Computed values

Within DFT-PBEsol, layered hexagonal (held flat) Al0.67Sc0.33N with Ga on 8.33% of the cation sites (clamped to the wurtzite phase's (0001) plane at -2% biaxial strain, one quasi-random Al28Sc16Ga4N48 cell) (remark: not checked against measurements) is found to have a lattice constant a of 3.206 Å and a lattice constant c of 4.606 Å.

the gas-phase dissociation SbMe → Sb + CH3 was studied in CCSD(T)//ωB97X-D3(BJ) (remark: not checked against measurements), where its bond dissociation energy at 0 K equals 1.97 eV.

Within rev-vdW-DF2, the iridium (211) surface with adsorbed NH (1.09 nm² cell) is found to have a mean formation energy per adsorbate (14.6 per nm², against NH3(g) and H2(g)) of 0.67 eV and a mean formation energy per adsorbate (16.4 per nm², against NH3(g) and H2(g)) of 0.78 eV.

Within r²SCAN on r²SCAN+rVV10 geometries, a freestanding HfO2 membrane with (101) faces and 8 cation layers, derived from the polar oIII polymorph (Pca2_1) (polar axis c, with 3 H2O taken up on each face per 36 Å² cell) (remark: not checked against measurements; it may have no barrier to the lower form; sensitive to the arrangement of H; only metastable) is found to have a vacuum level at the polarization's positive face minus that at its negative face of -3.11 eV.